{"formula": "BaCu4S4", "sg": "P-3m1", "xc": "r²SCAN+rVV10", "net magnetization [μ_B/atom]": 0.00}
{"formula": "tetragonal Al₃Ru₂", "sg": "I4/mmm", "xc": "r²SCAN", "net magnetization [μ_B/atom]": 0.00}
{"formula": "rhombohedral UCa₃O₆", "sg": "R3̄", "xc": "HSE", "net magnetization [μ_B/atom]": 0.00}
{"formula": "Sc2GaTe", "sg": "P63/mmc", "xc": "r²SCAN", "net magnetization [μ_B/atom]": 0.00}